PET-OMAD-S (machine-learned potential) gives the (110) OsRuAl4 surface (C2/m, monoclinic) (8.8 Å thick film) a surface energy of 2.36 J/m2.
EAM (force field) gives the (10-10) AlCu surface (R-3m, rhombohedral) (4.8 Å thick film) a surface energy of 1.35 J/m2.
PET-OMat-S (machine-learned potential) gives the (11-20) surface of In2AlNSb2 (P3m1) (4.1 Å film) a surface energy of 0.12 J/m2.
LDA gives the (11-20) surface of MnSiSb2 (P3m1) (8.1 Å film) (remark: doubtful: it includes the strain energy of another functional's geometry) a surface energy of 0.42 J/m2.